Q: What does r2SCAN give for recoil-free γ-ray resonance absorption by ruthenium-99 in orthorhombic ScRu₂Sn₂ intermetallic [No. 59]?
A: The mean isomer shift against Ru metal is -0.46 mm/s.

Task: estimate the r2SCAN result for recoil-free γ-ray resonance absorption by ruthenium-99 in tetragonal Sr₂Ru₅Ga₉ intermetallic [No. 139].
Answer: mean isomer shift against Ru metal -0.58 mm/s